r²SCAN gives La10Sn3Te3 in P-62m an atomic volume of 33 Å3/atom.